Calculated properties

AlAsB2P2 [P3m1, No. 156] / PBE+D3(BJ) / directionally averaged hole effective mass (harmonic mean) 0.333 m_0